First-principles data

With r²SCAN, we obtain for interstitial C at the asymmetric 61.9° grain boundary (1 -5 5)/(-7 -1 1) (Σ17) in bcc Mo (site ranked 7 of 64 from the most stable by a learned potential, 0.71 solute atoms per nm²) a smallest distance between an carbon atom and any molybdenum atom of 2.16 Å, a Bader charge on the carbon solute of -1.45 e and a V_Voronoi(C solute) of 10.6 Å3.